First-principles data

[MVS] PdGa2 (Fm-3m): density of states within about 0.2 eV of the Fermi level = 0.345 states/eV per atom, mean Fermi velocity = 11.96 10⁵ m/s
[HSE] InB3As2SbP (Pm): density of states within about 0.2 eV of the Fermi level = 0.163 states/eV per atom
[AM05] WC-type ruthenium monoboride: density of states within about 0.2 eV of the Fermi level = 0.266 states/eV per atom, mean Fermi velocity = 6.781 10⁵ m/s
[GGA-PBEsol] AlB2-type magnesium diboride (P6/mmm, No. 191): density of states within about 0.2 eV of the Fermi level = 0.233 states/eV per atom, mean Fermi velocity = 8.424 10⁵ m/s
[HSE] nickel copper telluride (NiCuTe) (F-43m, No. 216), under an applied pressure of 5 GPa: density of states within about 0.2 eV of the Fermi level = 0.367 states/eV per atom, mean Fermi velocity = 8.403 10⁵ m/s
[HSE] CoSc3N (Pm-3m): density of states within about 0.2 eV of the Fermi level = 0.546 states/eV per atom, spin polarisation near the Fermi level = 37.25 %, shear modulus (Hill average) = 66.28 GPa, Young's modulus (Hill average) = 166.2 GPa, elastic constant C11 = 184.8 GPa, elastic constant C12 = 76.53 GPa
[rVV10] HfTi2S2Se4 (P3m1): density of states within about 0.2 eV of the Fermi level = 0.234 states/eV per atom, shear modulus (Hill average) = 23.53 GPa, Young's modulus (Hill average) = 58.50 GPa, elastic constant C11 = 115.0 GPa, elastic constant C12 = 27.16 GPa, elastic constant C13 = 14.17 GPa
[GGA-PBEsol] aluminum ruthenium boride (AlRu2B2) (P4/mbm, No. 127): density of states within about 0.2 eV of the Fermi level = 0.395 states/eV per atom, shear modulus (Hill average) = 64.28 GPa, Young's modulus (Hill average) = 179.4 GPa, elastic constant C11 = 337.8 GPa, elastic constant C12 = 293.5 GPa, elastic constant C13 = 196.4 GPa
[r2SCAN-L] Ti-Mo compound Ti3Mo2 (R-3m, No. 166), (0001)-plane biaxial strain: +1%: density of states within about 0.2 eV of the Fermi level = 1.288 states/eV per atom, energy relative to the unstrained cell = 2.415 meV/atom, mean in-plane stress, positive in tension = 2.846 GPa
[r2SCAN-L] Ni-Ga-Sn compound Ni2Ga2Sn (P-3m1, No. 164): density of states within about 0.2 eV of the Fermi level = 0.257 states/eV per atom
[vdW-DF-cx] Ni3Sn (P63/mmc), -0.8% biaxial strain in the (10-10) plane: density of states within about 0.2 eV of the Fermi level = 0.573 states/eV per atom
[GGA-PBEsol] V-Cr-Ir-Mn compound VCrIr3Mn3 (P-6m2, No. 187), uniaxially strained by -1% along [11-20]: density of states within about 0.2 eV of the Fermi level = 1.280 states/eV per atom, energy relative to the unstrained cell = 1.705 meV/atom, uniaxial stress, positive in tension = -4.614 GPa